| crystal | system | method | remark | overall reaction energy per atom removed [eV] |
|---|---|---|---|---|
| α-AlF₃(01-12), 5c site | reaction Al* + 3 F* + HCOOH(g) → Al vacancy + AlF2(HCOO)(g) + HF(g) at a top Al atom (originally bonded to 5 F), 1.92 nm² cell | rev-vdW-DF2//r2SCAN+rVV10 | r2SCAN+rVV10 missed its lab check on which materials etch | 4.50 |